Calculated properties

| formula | space group | system | theory | remark | result | experiment |
|---|---|---|---|---|---|---|
| AlBN2 | P3m1 | (11-20) surface plane, 5.7 Å thick film | vdW-DF | - | calculated direct gap Eg,dir 2.368 eV | - |
| Pb3SiGe4 | P-43m | - | r2SCAN | - | calculated band gap 0.00 eV | - |
| In2GaP3 | P3m1 | Pb substituting for In (site 2 of 2), 1 in 8 | SevenNet-l3i5 (machine-learned potential) | - | substitutional energy 1.01 eV | - |
| alpha-Ta | - | (110) surface plane, 16.4 Å thick film | PBE | - | mean distance to the closest neighbouring atom 2.827 Å; film thickness t from the outermost nuclear positions 13.88 Å; shortest interatomic distance 2.791 Å | - |
| NaAlSi | P4/nmm | - | PBEsol | - | DOS within ~0.2 eV of EF 0.144 states/eV per atom | - |
| TaSe2 | P6_3/mmc | 2D sheet, 3 layers thick | PBE+D3(BJ) | - | energy of cleavage 0.57 J/m^2 | - |
| RhSb3 | Im-3 | - | r2SCAN | - | length of lattice vector a 9.309 Å; calculated density 7.711 g/cm^3; mean distance to the closest neighbouring atom 2.627 Å; shortest interatomic distance 2.627 Å | a = 9.232 Å (CoAs3 type), density = 7.9 g/cm³ (skutterudite, 298 K, X-ray density) |
| ordered Si0.5Sn0.5 | I-4m2 | - | PBE+SOC | - | DOS within ~0.4 eV of EF 0.132 states/eV per atom | - |
| RuPt | P4/mmm | - | optB88-vdW | - | atomic volume 14.8 Å3/atom | - |
| RbAgIn2Br8 | P-1 | - | PET-OMat-S+D3(BJ) (machine-learned potential) | - | Hill shear modulus 8.74 GPa; Young's modulus (Voigt–Reuss–Hill average) 23.23 GPa; maximum zone-centre phonon frequency ω_max of the modelled cell 216.9 cm⁻¹; Hill-averaged Poisson ratio 0.329; longitudinal sound speed in the polycrystalline material 2.685 km/s; isotropic aggregate VS 1.356 km/s | - |
| ordered In0.5Al0.5N | R3m | - | LDA | - | calculated largest Eg near the Fermi energy 0.907 eV; calculated highest occupied to lowest unoccupied eigenvalue gap 0.907 eV | In0.5Al0.5N (alloy, wurtzite, P63mc): optical gap = 2.56 eV (film, sputtered on sapphire, degenerate n-type 10^20-10^21 cm-3, Burstein-Moss shifted) |
| Sc3Ta3AlGaN2 | Amm2 | - | PET-OMAD-S (machine-learned potential) | - | isotropic aggregate VS 2.873 km/s; θD from the mean sound velocity 384.4 K | - |
| Li2SnF6 | P-31m | - | PBE | - | atomic volume 11.3 Å3/atom | - |
| KCuS2 | Cmcm | (100) surface, 8.1 Å film | PBEsol | - | mean distance to the closest neighbouring atom 2.399 Å; film thickness t from the outermost nuclear positions 5.513 Å; shortest interatomic distance 2.177 Å | - |
| CaMgF4 | Cmmm | (010) surface plane, 3.6 Å thick film | LAK | - | conduction band minimum below the vacuum level 2.81 eV | - |
| A15 V3Si | - | - | PBE | doubtful: the average over energy may be far from the value at the Fermi level itself, and can even change the other way | DOS within ~0.4 eV of EF 1.169 states/eV per atom | - |